Simulation summary

Q: What does RPBE//rev-vdW-DF2 give for the reaction Rh(acac)(cod)(g) + BH3(g) → Rh(s) + BH2OC(CH3)(CHC(CH3)(O))(g) + 19/20 CHCCHCHCCH(g) + 23/10 CH4(g) (acac: acetylacetonate, cod: 1,5-cyclooctadiene) (remark: this method missed its lab check, putting depositions too far uphill)?
A: The ΔE_elec of reaction is 0.17 eV, the free energy of reaction, ΔGr, at 200 °C and a partial pressure of 1 bar for each gas is -2.09 eV, the free energy of reaction, ΔGr, at 300 °C and a partial pressure of 1 bar for each gas is -2.53 eV and the free energy of reaction, ΔGr, at 400 °C and a partial pressure of 1 bar for each gas is -2.96 eV.